First-principles data

crystal & space group & case & method & remark & result & experimental value \\
\hline
ordered Zr$_{0.5}$Ti$_{0.5}$MoSi$_{2}$ & Pmm2 & ε_[001] = +1%, uniaxial & r²SCAN & - & longest distance from Mo to its first shell of neighbours 2.593 Å; mean transverse strain -0.267 % & - \\
ordered Mg$_{0.5}$Zn$_{0.5}$O & P-4m2 & (001) plane strained biaxially by +1.2% & PBE & - & hole mass (harmonic mean over directions) 0.797 m_e; energy relative to the unstrained cell 1.045 meV/atom; mean in-plane stress, positive in tension 1.141 GPa & - \\
CoNi3Si8 & Pm-3m & -0.75% biaxial strain in the (001) plane & PBEsol & doubtful & density of states within about 0.4 eV of the Fermi level 0.168 states/eV per atom & - \\
AgCu3Ni2Sn2 & Amm2 & at 8 GPa & LDA & - & volume 13.1 Å³/atom & - \\
indium nitride & P-6m2 & - & PET-OMAD-S (machine-learned potential) & - & energy of formation 0.49 eV/atom & InN (P63mc): formation enthalpy -4.8 kcal/mol (298 K) \\
NiAs-type chromium monotelluride & P6$_{3}$/mmc & (0001) plane strained biaxially by +2% & PBE & not the ground state & strain normal to the (0001) plane -2.458 % & - \\
ordered Al$_{0.5}$Ga$_{0.5}$As$_{0.5}$P$_{0.5}$ & Pmm2 & (010) plane strained biaxially by -1.2% & GFN1-xTB (tight binding) & - & volume 21.8 Å³/atom & - \\
Y2NAs & P3m1 & - & PBEsol & - & volume 24.0 Å³/atom & - \\